Formula, Case, Theory, Remark, Segregation energy from its most stable site in bulk Cu (negative if bound) [eV]
B diffusion along the Cu(111)/β-Si₃N₄(0001) coincidence interface, "matched at 9:1 surface cells, rotated by 0°, Si3N4 strained by -0.3% and -0.3%", r2SCAN, this method missed its lab check; an idealized interface, -1.01
Cl diffusion along the coincidence interface of Cu(111) with Al-terminated wurtzite AlN(0001), "matched at 13:9 surface cells, rotated by 13.9°, AlN strained by -2.2% and -2.2%", RPBE, the same calculation in r2SCAN missed its lab check; an idealized interface, -1.75
Cl diffusion along the Σ19 (331)[1-10] symmetric tilt grain boundary in fcc Cu, -, RPBE, the same calculation in r2SCAN missed its lab check, -0.87